{"formula": "antiparallel bilayer of Bi2SeTe2 midway between AbCaB CbAcB and AbCaB AcBaC stacking", "case": "stacking order: bottom → top, anions: uppercase", "xc": "rev-vdW-DF2", "remark": "not checked against measurements; sensitive to the choice of valence shells", "energy relative to AbCaB CbAcB stacking [meV per unit cell]": 30.76, "interlayer spacing between the facing atomic planes [Å]": 3.162}